compound; symmetry; theory; scandium 3d density of states at the Fermi energy per eV per scandium atom; ruthenium 4d density of states at the Fermi energy per eV per ruthenium atom; indium 5s density of states at the Fermi energy per eV per indium atom; indium 5p density of states at the Fermi energy per eV per indium atom
Sc₄RuIn; C2/c, No. 15; r²SCAN; 1.03; 0.24; 0.024; 0.51